## hydroxylated m-ZrO2(-111) with 4.5 bridging OH/nm², reaction O-H* + Ru(EtCp)(dmpd) → O-Ru(EtCp)* + Hdmpd (Ru(EtCp)(dmpd) = (2,4-dimethylpentadienyl)(ethylcyclopentadienyl)ruthenium), supercell area of 1.33 nm²
HSE06-D3(BJ)//r²SCAN+rVV10 results
remark: r2SCAN+rVV10 missed its lab check on barriers
activation barrier (from the adsorbed state): 1.45 eV
transition-state energy (relative to the separated reactants): 0.20 eV

## AlN(0001) with 3/4 ML NH2 and 1/4 ML NH3 on the top-layer Al atoms, reaction N-H* + Si(nPr)(OMe)3 → N-Si(nPr)(OMe)2* + MeOH (Si(nPr)(OMe)3 = trimethoxy(propyl)silane), supercell area of 1.00 nm²
optB88-vdW//r²SCAN+rVV10 results
remark: r2SCAN+rVV10 missed its lab check on barriers; a higher saddle may lie on the way; an unconfirmed saddle; the polar slab has an unscreened field
activation barrier (from the adsorbed state): 2.07 eV
transition-state energy (relative to the separated reactants): 1.07 eV